Calculated properties

- O₆TaTiV₂ in P1, no. 1: r2SCAN+U hydrostatic pressure coefficient of the energy gap -11.1 meV/GPa, theoretical band gap volume deformation potential 2.03 eV, theoretical volume deformation potential of the minimum direct band gap 1.12 eV, log-log slope of magnetic moment versus volume 0.46, bulk modulus 183 GPa
- Mg₂MnN₂ in C2/m, no. 12: DFT (r2SCAN) hydrostatic pressure coefficient of the energy gap 20.2 meV/GPa, theoretical band gap volume deformation potential -1.94 eV, theoretical volume deformation potential of the minimum direct band gap -1.28 eV, log-log slope of magnetic moment versus volume 0.35, bulk modulus 95.7 GPa
- HgP₂ in P6₃/mmc, no. 194: r2SCAN+rVV10 hydrostatic pressure coefficient of the energy gap 5.8 meV/GPa, theoretical band gap volume deformation potential -0.16 eV, theoretical volume deformation potential of the minimum direct band gap 2.16 eV, bulk modulus 27.1 GPa
- wurtzite BrLi: DFT (r2SCAN) hydrostatic pressure coefficient of the energy gap 139 meV/GPa, theoretical band gap volume deformation potential -2.93 eV, theoretical volume deformation potential of the minimum direct band gap -2.93 eV, bulk modulus 21.0 GPa [experiment: BrLi (Fm-3m): bulk modulus 24.7 GPa]